First-principles data

| Formula | Symmetry | System | Functional | IP [eV] |
|---|---|---|---|---|
| Cs3Rb2I5 | C2/m | (100) surface, 22.9 Å film | mBEEF | 5.3 |
| BaSrMgAs₂ | Cmc2₁, #36 | (100) facet, 4.5 Å thick | r2SCAN | 2.6 |
| ScInZnSe₃ | Cmcm, #63 | (110) facet, 7.5 Å thick | r2SCAN | 5.5 |
| Lu₂ZrO₅ | Cmcm, #63 | (110) facet, 7.6 Å thick | r2SCAN | 5.8 |